Calculated properties

We ran r2SCAN+rVV10 on monoclinic Ir1 Nb2 S6 (space group C2/m) and found that its exfoliation energy is 21.4 meV/Å², its exfoliation energy is 69 meV/atom, its layer states at Fermi level is 0.16 per eV per atom, its layer work function is 5.10 eV and its layer thickness between outermost nuclei is 3.18 Å. We ran r2SCAN+rVV10 on triclinic Ag1 P10 (space group P-1) and found that its exfoliation energy is 18.3 meV/Å², its exfoliation energy is 41 meV/atom, its layer ionisation energy is 5.27 eV, its layer electron affinity is 3.86 eV and its layer thickness between outermost nuclei is 7.98 Å. When antisite Al on the Cu sublattice in tetragonal Ag1 Al2 Cu1 S4 (space group I-42m) (under the most favorable growth conditions for the defect) is calculated with r2SCAN with HSE06 band edges (remark: further charges may be stable), the formation energy with Fermi level at valence band top (charge +2) is -0.73 eV, the formation energy with Fermi level at valence band top (charge +1) is 1.34 eV and the formation energy with Fermi level at valence band top (charge 0) is 2.82 eV. We ran r2SCAN with HSE06 band edges on In at the Si position in α-silicon nitride (6c site (0.08, 0.51, 0)) (remark: further charges may be stable) and found that its emission width at 300 K (electron capture at charge 0) is 0.63 eV.